DFT results

formula & symmetry & method & remark & energy difference ΔE with respect to the zincblende phase [meV atom⁻¹] \\
\hline
rock-salt ZnS & Fm-3m & PET-MAD-S 1.6 (machine-learned potential) & - & 312.0 \\
HgS & P3$_{1}$21, no. 152 & LAK & doubtful: it includes the strain energy of another functional's geometry & 218.2 \\